First-principles data

Crystal  Symmetry  expt.  Method  Calculated band gap [eV]
As2Se3  P-3m1  As2Se3 (amorphous): optical gap 1.73 eV (300 K, bulk glass)  PBEsol+D3  0.25